## CuCl (Fm-3m)
r2SCAN meta-GGA results
formation energy: -0.41 eV per atom
expt.: CuCl (F-43m): formation enthalpy -137 kJ/mol, or -0.71 eV/atom (298 K)

## orthorhombic TcP2 (Pnnm)
r2SCAN meta-GGA results
frequency of the highest optical mode at q = 0 neglecting LO–TO splitting: 444 cm^-1
min. optical phonon freq.: 85 cm^-1
phonon ω_rms: 275 cm^-1

## rhombohedral Cu2LuLi2Si2 (R-3m)
r2SCAN meta-GGA results
calculated band gap Eg: 0.00 eV

## PdH (Fm-3m)
DFT (PBE) results
ρ: 10.11 g/cm3
E_compound − E_competing phases: 24 meV atom⁻¹
atomisation energy per atom: 3.05 eV per atom
density of states at the Fermi level: 0.25 per eV per atom
expt.: cohesive energy 3.29 eV per atom

## hexagonal VScC2 (P-6m2)
DFT-LDA results
ρ: 4.90 g/cm3
density of states at the Fermi level: 0.39 per eV per atom

## trigonal BiMg2NaTe (P3m1), temperature: 300
Boltzmann equation in PET-MAD, on a structure that the potential relaxed and DFT didn't results
off-diagonal share of the lattice thermal conductivity at 300 K in an MLIP-based BTE calculation: 4 %
τ_4ph⁻¹/τ_tot⁻¹ for heat-carrying phonons at T = 300 K (machine-learned potential, Boltzmann equation): 15 %
cutoff MFP giving half of the total lattice thermal conductivity at 300 K by the BTE with a machine-learned force field: 19.7 nm

## orthorhombic Ir2Tc (Cmcm)
r2SCAN meta-GGA results
E_compound − E_competing phases: 9 meV atom⁻¹
atomisation energy per atom: 7.08 eV per atom
density of states at the Fermi level: 0.58 per eV per atom

## RbSeH (P4/nmm)
DD-RSH-CAM with spin-orbit coupling results
calculated Eg^dir − Eg (DD-RSH-CAM): 0.28 eV

## orthorhombic TlHCO2 (Cmcm)
r2SCAN meta-GGA results
calculated band gap Eg: 3.40 eV

## AuAlTe2 (Ibam), temperature: 300, carriers: electrons, doping: 19
phonons at Γ and the response to a field (r2SCAN+D4) results
low-frequency dielectric constant used as input to AMSET: 9.3
effective polar optical phonon energy ħω_po: 36 meV

## monoclinic PbTeO3 (P2_1/c)
G0W0 with spin-orbit coupling results
calculated band gap Eg: 4.10 eV

## triclinic BeCuGe2SiAs5 (P1)
HSE06 hybrid DFT results
calculated band gap Eg: 1.10 eV

## trigonal W2B7 (P321)
r2SCAN meta-GGA results
ρ: 9.41 g/cm3
E_compound − E_competing phases: 256 meV atom⁻¹
atomisation energy per atom: 6.61 eV per atom
density of states at the Fermi level: 0.19 per eV per atom

## triclinic ScN3H6 (P-1)
HSE06 hybrid DFT results
calculated band gap Eg: 4.22 eV

## trigonal Al2BiTe2 (P-3m1)
r2SCAN+D4 results
formation energy: -0.33 eV per atom

## hexagonal Au3KS2 (P6_3/mmc)
r2SCAN meta-GGA results
calculated band gap Eg: 1.35 eV